Cu<sub>3</sub>Sn (100) on ThN (111) by r2SCAN+rVV10 -> ideal work of separation (W<sub>sep</sub>) 2.71 J/m², d<sub>min</sub> (film–substrate) 2.91 Å, ΔΦ (Cu<sub>3</sub>Sn relative to ThN) 1.01 eV
Pm-3n V3Si(111) on P63/mmc InGaO3(0001) by r2SCAN+rVV10 -> d<sub>min</sub> (film–substrate) 1.80 Å, interface dipole Δ -0.52 eV
YPt2 on 6H-SiC(000-1) by r2SCAN with HSE06 band edges (remark: this method failed its lab check) -> electron Schottky barrier 0.96 eV, hole Schottky barrier 1.95 eV
RhTe (10-10) on Rb<sub>2</sub>S<sub>5</sub> (001) by r2SCAN+rVV10 (remark: this method failed a lab check: work of separation) -> ideal work of separation (W<sub>sep</sub>) 0.29 J/m²
WB deposited on β-Ga<sub>2</sub>O<sub>3</sub> (001) by r2SCAN with HSE06 band edges (remark: this method failed its lab check) -> electron Schottky barrier 1.19 eV, hole Schottky barrier 2.99 eV
Pt(111) on CeO2(111) (fluorite structure) by r2SCAN+rVV10 with HSE06 band edges -> electron Schottky barrier 0.95 eV
Ti<sub>3</sub>Pd<sub>5</sub> deposited on GaP (100) by r2SCAN -> interface energy E<sub>int</sub> 0.16 J/m²
Au(001) on SrF2(111) (fluorite structure) by r2SCAN+rVV10 with HSE06 band edges -> electron Schottky barrier 4.46 eV